Computed values

Al2Ti (Cmmm), jump of one host Al atom into a neighboring Al vacancy, 2.86 Å jump with fractional vector 0.5, -0.17, 0, from the 2d Al site to the 4j Al site, with the a axis shorter than b; GGA-PBEsol (remark: not checked against measurements); energy barrier 1.01 eV; energy barrier of the reverse jump 1.52 eV
reaction AlCpI* → Al(Cp)* + I* on Al-terminated Al3Ti(110); rev-vdW-DF2 (remark: this method puts whole depositions too far uphill); reaction energy (each species adsorbed separately) 0.11 eV
Si_db (back-bonded to two Si and one Ge) in the vicinity of the interface of a nitrided SiO2 film on Si0.75Ge0.25(110) pseudomorphic to Si, Si0.75Ge0.25 side of interface 2, d = 1.0 Å; r²SCAN (remark: one site in one model; the same calculation in HSE06 failed its lab check on Si and SiC); effective correlation energy U (charge 0) 0.71 eV
amorphous 2:1:1 indium-gallium-zinc oxide, In atom (bonded to 5 O at 2.00 to 2.56 Å), defect-free quenched configuration #1; r2SCAN with semicore states (remark: such values missed their lab check, which had only other elements; a learned potential made the glass); quadrupole coupling C_Q of ¹¹⁵In -164 MHz
α-cristobalite SiO2(101) with 4.9 F per nm², etch step (*O)3SiF + CH3F(g) → (*O)2SiF2 + *OCH3 (CH3F breaking the Si-O back bond), 1.63 nm² cell; HSE06-D3(BJ)//r2SCAN+rVV10 with a ωB97M-V cluster correction (remark: not checked against measurements); adsorption energy before reaction (negative if bound) -0.25 eV; reaction energy (from the separated reactants to the product) 0.21 eV
α-trisilicon tetranitride, indium replacing silicon, Wyckoff 6c, CN = 4 (N), d_avg = 1.74 Å; r2SCAN with HSE06 band edges + a polaron self-interaction correction (remark: a charge may not be stable; such peaks were too low in GaN; this method missed its lab check on levels); emission peak if radiative (electron capture at charge 0) 4.33 eV
α-germanium(II) selenide, tin replacing selenium; DD-RSH-CAM (remark: a charge may not be stable); zero phonon line (hole capture at charge -1) 0.81 eV; relaxation energy (hole capture at charge -1) 0.18 eV; mean phonon energy (hole capture at charge -1) 15 meV; lower bound on the Huang Rhys factor (hole capture at charge -1) 12.4; classical barrier to nonradiative capture (hole capture at charge -1) 0.53 eV; emission peak if radiative (hole capture at charge -1) 0.62 eV
amorphous InGaZnO4 (a-InGaZnO4), Zn atom (bonded to 4 O; 2.46 Å from the defect) at interstitial H (charge -1; as H on metal; nearest metals Zn at 1.7 Å, Zn at 1.8 Å, In at 2.2 Å, Zn at 2.5 Å and In at 3.2 Å); HSE06 on r2SCAN geometries (remark: such values missed their lab check; a learned potential made the glass; usually not the lowest form at this charge); quadrupole coupling C_Q of ⁶⁷Zn -12.7 MHz
reaction Pt(CH3)3(Cp)* + H* → Pt(CH3)3* + CpH* on Si-terminated PtSi(011) (axes b < a < c); harmonic transition-state theory on rev-vdW-DF2 (remark: this method missed its lab check on barriers; the path may rise further; a much lower path may exist; only an estimate, as no saddle converged); log10 of the forward rate constant in s⁻¹ (200 °C, per site at unit coverages) 0.0; log10 of the forward rate constant in s⁻¹ (300 °C, per site at unit coverages) 2.0; log10 of the forward rate constant in s⁻¹ (400 °C, per site at unit coverages) 3.4; log10 of the backward rate constant in s⁻¹ (300 °C, per site at unit coverages) -16.7
the reaction Al(acac)Cl2* → AlCl2* + acac* on Al/Co-terminated CoAl(110), acac: acetylacetonate; harmonic transition-state theory on RPBE//rev-vdW-DF2 (remark: the reactant is unbound in this method, so this means little); log10 of the forward rate constant in s⁻¹ (200 °C) 6.1; log10 of the forward rate constant in s⁻¹ (300 °C) 7.3; log10 of the forward rate constant in s⁻¹ (400 °C) 8.2
aqueous [Sn(C2H6O7P2)(OH)2(H2O)2] complex, octahedral, singlet, ligand bound by 2 phosphoryl O, protonated at alcohol O and phosphoryl O ×2; ligand, in any protonation state: 1-hydroxyethane-1,1-diphosphonate; ωB97M-V/SMD//B3LYP-D4 with no outer waters; lowest Wiberg bond order from Sn to the ligand's phosphoryl O 0.44; highest Wiberg bond order from Sn to the ligand's phosphoryl O 0.45; lowest Wiberg bond order from Sn to hydroxide 0.58; highest Wiberg bond order from Sn to hydroxide 0.68; lowest Wiberg bond order from Sn to water 0.33; highest Wiberg bond order from Sn to water 0.36
AlN (P63mc), ordered alloy with Ga on 1 of 2 Al sites, wurtzite structure, neutral AlGaN2 cell of symmetry P3m1, Ga fills whole (0001) planes, in tension along [0001], other stresses relaxed; r²SCAN; distance between the Ga-N neighbours that the load stretches most (at 0% tensile strain) 1.965 Å; distance between the Ga-N neighbours that the load stretches most (at 1% tensile strain) 1.975 Å; distance between the Ga-N neighbours that the load stretches most (at 2.5% tensile strain) 1.993 Å; distance between the Ga-N neighbours that the load stretches most (at 5% tensile strain) 2.027 Å; distance between the Ga-N neighbours that the load stretches most (at 7.5% tensile strain) 2.072 Å; distance between the Ga-N neighbours that the load stretches most (at 10% tensile strain) 2.127 Å
bare ruthenium(0001), reaction [C2H3O2]* + Ru(chd)(CO)3 → [C2H3O2]Ru(chd)(CO)2* + CO (Ru(chd)(CO)3 = tricarbonyl(1,3-cyclohexadiene)ruthenium) at a full inhibitor layer of acetic acid (bound by AcOH → C2H3O2* + ½ H2; 7.6 per nm²), less one molecule per cell,, A = 1.57 nm², P = 10 Pa; transition-state theory on rev-vdW-DF2//r2SCAN+rVV10 (remark: not checked against measurements; from a constrained structure, not a true saddle; with estimated vibrations); log10 of the rate constant of the reaction from the adsorbed state in s⁻¹ (250 °C) -11.3
5-layer stack of MoS2 in AbA BcB CaC AcA CaC stacking, stacking notation starts at the bottom, capitals mark anions; DFT-LDA (remark: not checked against measurements; the LDA lacks long-range dispersion); interlayer binding energy (per interface) 12.73 meV/Å²
magnesium monoxide, cobalt replacing magnesium, defects of charge +1 at 1×10²⁰ cm⁻³, 300 K, single-mode relaxation time approximation, no scattering by free electrons or holes; r2SCAN + T-matrix and Boltzmann transport (remark: this method missed its lab check on dopants that give free carriers; the defect's scattering is probably a little low); phonon frequency (below which 50% of the heat is carried) 6.1 THz; phonon mean free path (below which 50% of the heat is carried) 35 nm
N on O's site in amorphous In-Ga-Zn oxide (In:Ga:Zn = 4:1:1), at an O site originally bonded to Ga at 1.98 Å, In at 2.11 Å, In at 2.23 Å, In at 2.43 Å; r²SCAN (remark: a learned potential made the glass; not checked against measurements, and a related check on crystals missed; one site in one model); transition level above valence band (+1/-1) 0.84 eV
reaction Ta((CH3)3CN)(N(CH3)2)2(NH3)* → Ta((CH3)3CN)(N(CH3)2)2* + NH3* on N-terminated ε-TaN(10-11); harmonic transition-state theory on RPBE//rev-vdW-DF2; log10 of the forward rate constant in s⁻¹ (200 °C) 9.3; log10 of the forward rate constant in s⁻¹ (300 °C) 10.1; log10 of the forward rate constant in s⁻¹ (400 °C) 10.7; log10 of the backward rate constant in s⁻¹ (300 °C, per site at unit coverages) -3.2
gas-phase dissociative electron attachment e⁻ + BH3(NHMe2) → BH2(NHMe2) + H⁻; CCSD(T)//ωB97X-D3(BJ) (remark: not checked against measurements); thermochemical threshold energy at 0 K 3.60 eV
bilayer In2S3 in the α-In2Se3 structure with oppositely polarized layers (octahedral sides inward, AbBcA BaCcB stacking), stacking notation starts at the bottom, capitals mark anions; HSE06 on r2SCAN+rVV10 geometries (remark: not checked against measurements; a layer's own planes slip at some shifts, so it may keep its form only by symmetry); mean electrostatic potential at the upper layer's atoms minus the lower's -10.1 mV
Si(100)-(2×1) with the dangling bond of every dimer atom saturated by one H, C atom (in C5H13O2Si; bonded to 3 H and C) of the adsorbed product of the step Si-H* + Si(nPr)(OMe)3 → Si-Si(nPr)(OMe)2* + MeOH, 0.85 nm⁻² coverage; r2SCAN ΔSCF on r2SCAN+rVV10 geometries (remark: its lab check passed, but had no case like this; the product may have lower forms); core-level C 1s binding energy (from the vacuum level of the adsorbate-free surface, calibrated to one measured line) 289.62 eV
Cu adatom on Al-terminated D513 Cu2Al3(0001), ideal bulk termination; GGA-PBEsol (remark: the same calculation in r2SCAN missed its lab check on pure metals' adatoms; no saddle was resolved above the path's highest minimum; the saddle point is unconfirmed; another, rearranged cut of this plane is lower; this ideal face wouldn't be stable in equilibrium); migration barrier 1.34 eV; activation energy of diffusion, formation plus migration (stoichiometric crystal at 300 °C) 1.50 eV
SiO2 on Si3N4, Si atom (bonded to 1 O at 1.65 Å and 3 N at 1.65 to 1.75 Å; 1.6 Å from the defect's centre; 0.3 Å into the amorphous SiO2 from the interface) at an O vacancy (charge 0; 1.4 Å into the amorphous SiO2 from the interface) in a stack; r2SCAN ΔSCF on HSE06 geometries (remark: atoms' shifts narrowly missed their lab check; one small model of the interface; atoms move off their sites; the frozen core made Si's shifts 12% too large in test molecules); core-level Si 2p binding-energy shift (relative to the same atom without the defect) -1.01 eV
Σ3 (112)[1-10] symmetric tilt grain boundary of CsCl-structured RuAl with substitutional Sn on Ru sites, 4.59 solutes per nm² of boundary; r2SCAN + Landauer transport (remark: this method missed its lab check on pure metals' clean boundaries; the solute changed the boundary's structure; may not be converged); specific resistance added to the clean boundary's 1.18 fΩ m²; specific resistance 1.83 fΩ m²; mean electron reflection probability 71.4 %; Landauer conductance per area 0.3902 ×10¹⁵ S/m²
ordered Ga0.125Al0.875N (Cm), platinum replacing aluminum, ordered alloy, Wyckoff position 2a, coordinated by 4 N at an average distance of 1.90 Å; HSE; distance from the Pt atom to its nearest neighbour, N (charge +2) 1.96 Å; displacement of the Pt atom from the lattice site (charge +2) 0.12 Å; distance from the Pt atom to its nearest neighbour, N (charge +1) 2.00 Å; displacement of the Pt atom from the lattice site (charge +1) 0.07 Å; distance from the Pt atom to its nearest neighbour, N (charge 0) 2.09 Å; displacement of the Pt atom from the lattice site (charge 0) 0.04 Å